Simulation summary

Calculations on a C dopant on an In site in ZB indium monophosphide (q = +1, n_def = 1 × 10²⁰ cm⁻³, no scattering by free carriers) with HSE06 (partly with r²SCAN force constants) + T-matrix and Boltzmann transport (remark: the same calculation in r2SCAN missed its lab check on dopants that give free carriers; the defect's scattering is probably a little low) yield an average phonon-defect scattering rate at 0.5 THz due to force-constant changes only of 0.023 ns⁻¹, an average phonon-defect scattering rate at 1 THz due to force-constant changes only of 0.67 ns⁻¹, an average phonon-defect scattering rate at 1.5 THz due to force-constant changes only of 10 ns⁻¹, an average phonon-defect scattering rate at 2 THz due to force-constant changes only of 41 ns⁻¹ and an average phonon-defect scattering rate at 3 THz due to force-constant changes only of 85 ns⁻¹.

With LC-ωPBE-D3(BJ)/SMD//B3LYP-D4, we obtain for the reaction of the SiO2 model cluster SiF3-OSi(OH)3 with two molecules of HF in water that breaks the Si–O bond (1 M pre-complexed etchant, +3 explicit H2O, associative route) (remark: this method missed its lab check; the change with temperature is unreliable) a log10(k_Eyring/s⁻¹) per bond at 80 °C with 1 mol/L pre-associated etchant of 5.0.

With r²SCAN+rVV10, we obtain for the etch step (*Si)3Si• + CHF3(g) → (*Si)3SiF + CHF2(g) (the dangling bond taking F from CHF3) on Si(111) surface with each topmost Si atom bonded to one H atom (supercell cross-section 1.15 nm²) (remark: this method missed its lab check on barriers; semilocal DFT tends to lower or remove radicals' barriers) an energy barrier from the adsorbed reactants to the transition state of 1.14 eV, a transition-state energy relative to the separated reactants of 0.99 eV, a transition-state energy relative to the adsorbed products of 1.53 eV and an overall activation barrier including desorption (largest uphill energy difference from any state to a later one) of 1.14 eV.

Calculations on gaseous Al(C2H5)2Cp with PBE0-D3(BJ) yield a minimum Al–C distance between the central atom and the ligands of 1.981 Å, a r_max(Al–C) between the central atom and its ligands of 2.32 Å, an intrinsic atomic orbital charge of the central Al atom of 1.11 e and a q(Al) from Bader analysis, central atom of 2.31 e.

With r²SCAN+rVV10, we obtain for a Pca2_1 HfO2 (101) slab in vacuum (8 cation layers) (polar c axis, -1.5% in-plane biaxial strain, unpassivated, face labels refer to the polarization before relaxation) (remark: not checked against measurements; the film left that phase as it relaxed, and what it became depends on the search; the k-mesh can miss a band edge) an ionization potential of the positively poled surface of 6.91 eV, an ionization energy (IE) at the face with negative polarization charge of 6.90 eV, a depth of the conduction band minimum below the vacuum level of the positive polar face of 2.57 eV, an electron affinity of the negative polar surface of 2.57 eV and a calculated band gap (counting any surface states) of 4.3 eV.

With DFT-r2SCAN, we obtain for a Zn atom (bonded to 4 O; to 5 O without the defect; 2.38 Å from the defect) at an O vacancy (charge +2; the missing O was bonded to 1 In, 1 Ga and 2 Zn; nearest metals In at 2.3 Å, Zn at 2.4 Å, Zn at 2.5 Å, Ga at 2.8 Å and Zn at 3.4 Å) in amorphous InGaZnO4 of low density (5.24 g/cm³) (remark: not checked against measurements; a learned potential made the glass; without the cell's charged background, about 0.2 eV higher per unit of positive charge; with the core hole its sign may differ) a Zn 1s BE shift (initial state only) vs. mean Zn BE of the defect-free film of 0.95 eV and an initial-state chemical shift of the Zn 1s XPS binding energy from the same atom's defect-free value of 0.57 eV.

With ωB97M-V/C-PCM//B3LYP-D4, we obtain for the reaction of Si(SiH3)(OH)2-SiH3 (a silicon cluster model) with H3O⁺ in water that hydrolyzes the Si–Si bond (direct reaction in 1 M etchant without forming an adduct, 3 extra explicit solvent waters) (remark: this method missed its lab check; the change with temperature is unreliable; probably too high, as the hydronium must stay beside the bond) a log₁₀(k_TST/s⁻¹) per bond (80 °C, [etchant] = 1 M) of -11.9 and a log₁₀(k_TST/s⁻¹) per bond (160 °C, [etchant] = 1 M) of -9.3.

With DFT-r2SCAN, we obtain for a Zn atom (bonded to 5 O; 3.70 Å from the defect) at interstitial H (charge -1; as H on metal; nearest metals In at 1.8 Å, Zn at 1.9 Å, In at 2.7 Å, Zn at 2.8 Å and Zn at 3.6 Å) in a-InGaZnO (In:Ga:Zn = 5:1:3) (remark: not checked against measurements; a learned potential made the glass; usually not the lowest form at this charge; without the cell's charged background, about 0.2 eV higher per unit of positive charge; with the core hole its sign may differ) a Zn 1s BE shift (initial state only) vs. mean Zn BE of the defect-free film of -0.31 eV and an initial-state chemical shift of the Zn 1s XPS binding energy from the same atom's defect-free value of -0.20 eV.

Calculations on gaseous MoCl3(PMe3)2 (name: trichlorobis(trimethylphosphine)molybdenum) with ωB97M-V//ωB97X-D3(BJ) yield a ΔEel(quartet → doublet) of 0.27 eV.

Calculations on Si-doped tetragonal HfO2 (P42/nmc) with 18.8% of the cation sites substituted (no applied stress, one SQS realization with cell contents Hf26Si6O64) with HSE06 on r²SCAN+rVV10 geometries (remark: the same calculation in r2SCAN+rVV10 missed its lab check; the monoclinic phase is strongly distorted; the tetragonal cell is distorted, and is tetragonal only on average) yield an energy referenced to the monoclinic P2_1/c phase of -19.5 meV per formula unit.

With RPBE//r²SCAN+rVV10, we obtain for the etch step *RhF + *F → RhF2(g) (the Rh is an adatom, and takes F from the terrace) on Rh(111) with 4.0 F per nm² on its terrace (0.99 nm² cell) (remark: not checked against measurements; its electronic state is in doubt; r2SCAN+rVV10's magnetism here may be an artefact; the open-shell product is less sure; the saddle may be that of another motion) a maximum energy climb along the path through desorption, from any state to a later one of 1.94 eV.

With r²SCAN+rVV10, we obtain for O2 on anatase TiO2(101) fluorinated to 5.2 nm⁻² terminal F plus 5.2 nm⁻² bridging F (molecular adsorption, coverage 0.86 nm⁻²) a surface deformation energy of 0.00 eV, an E(adsorbate in adsorbed geometry) − E(relaxed free adsorbate) of 0.00 eV, a ΔE_int of the deformed adsorbate and slab of -0.15 eV, a change in nonlocal dispersion energy on adsorption of -0.10 eV, a change in zero-point energy upon adsorption of 0.02 eV and a highest-frequency harmonic mode of the adsorbate of 1623 cm-1.